Calculated properties

Compound, Space group, Case, Method, Remark, Result
In3Ga2ScN6, P3m1, -, DFT-PBE, -, mh* (harmonic average over directions) 0.283 m_e
SnCuNi₂, "Ama2, no. 40", (001) in-plane biaxial strain of +1%, LAK, -, mean density of states in a window of roughly ±0.2 eV centred on EF 0.560 states/eV per atom
gamma-germanium(IV) nitride, "Fd-3m, no. 227", -, r2SCAN0, -, theoretical Eg 4.44 eV
ordered Bi₂S₁.₅Te₁.₅, -, atomically thin sheet, DFT-PBEsol, doubtful, mh* (harmonic average over directions) 0.742 m_e
B2 MgY, Pm-3m, started as CsCl type, DFT-r2SCAN, -, theoretical Eg 0.00 eV
ReWS₄, "P-6m2, no. 187", P = 4 GPa, rev-vdW-DF2, -, unit-cell parameter a 3.122 Å; c-axis length 11.80 Å; calculated density 8.305 g/cm^3; average nearest-neighbour interatomic distance 2.402 Å; shortest bond length from W to its first coordination sphere 2.404 Å; first-shell W bond distance (max.) 2.404 Å
ordered Sc₀.₅Al₀.₅N, "Pmmn, no. 59", -, DFT-PBE, doubtful: it includes the strain energy of another functional's geometry, heat of formation -1.49 eV/atom
Hf₂P₃I₃, "Pm, no. 6", (001) in-plane biaxial strain of -0.8%, PBE+D3(BJ), -, atomic volume 24.6 Å^3/atom